According to transition-state theory on r2SCAN+rVV10 (no better than guessing on published processes), the initial uptake of MoCl5 after the inhibitor acetone (100 Pa; a full layer wherever it stays) on bare Mo(110) vs. a-SiO2 (4.1 OH/nm²) (precursor pressure of 10 Pa) (remark: this method missed its lab check on sticking probabilities; first steps on ideal surfaces, not a film's selectivity; one patch of a glass that a learned potential made; the slab has a lower form; this approach missed its lab check on selectivity; uptake on Mo(110) is rough; uptake on SiO2 may be too low) has a log10 of the uptake rate on Mo(110) over that on SiO2 (250 °C) of 0.9.